1,3-diisopropyltriazene adsorbed on α-cristobalite SiO2(101) with 4.9 single silanols per nm², adsorbed as the whole molecule, 0.61 per square nanometre | rev-vdW-DF2//r2SCAN+rVV10 (remark: the same calculation in r2SCAN+rVV10 missed its lab check) | Ead (negative values indicate attraction to the surface) -0.99 eV